First-principles data

crystal	functional	energy relative to the starting structure [eV]
Si: silicon with 3 O added and 1 Si removed, structure ad8424	PBEsol	-0.69